Calculated properties

## rhombohedral tantalum(IV) selenide (TaSe₂) (space group R3̄m), -2.25% uniaxial strain along [11-20]
rSCAN results
density of states within about 0.2 eV of the Fermi level: 0.511 states/eV per atom
mean Fermi velocity: 5.262 10⁵ m/s

## cubic ScPtRhIn (space group F4̄3m)
HSE12 results
density of states within about 0.2 eV of the Fermi level: 0.559 states/eV per atom
mean Fermi velocity: 6.265 10⁵ m/s

## tetragonal KMnF₂Cl₂ (space group P4/mmm)
PBEsol+U results
density of states within about 0.2 eV of the Fermi level: 0.130 states/eV per atom
spin polarisation near the Fermi level: 100 %
largest spin moment on one atom: 4.046 μB

## orthorhombic Sb₃Al₂P₃As₂ (space group Imm2)
HSE results
density of states within about 0.2 eV of the Fermi level: 0.216 states/eV per atom

## hexagonal HfMoSi (space group P6̄2m), on the lattice of TaMoSi
LDA (VWN) results
density of states within about 0.2 eV of the Fermi level: 0.917 states/eV per atom

## trigonal Mo₃IrCuAl₃ (space group P3m1)
sX-LDA results
remark: doubtful: the average over energy may be far from the value at the Fermi level itself, and can even change the other way
density of states within about 0.2 eV of the Fermi level: 0.387 states/eV per atom

## TiTaCr4 (space group F-43m), +2% biaxial strain in the (110) plane
optB88-vdW results
density of states within about 0.2 eV of the Fermi level: 0.708 states/eV per atom
energy relative to the unstrained cell: 10.06 meV/atom
mean in-plane stress, positive in tension: 5.874 GPa

## SrCa2LiN (space group P4/mmm), on the lattice of SrCa2AgN
LAK results
density of states within about 0.2 eV of the Fermi level: 0.642 states/eV per atom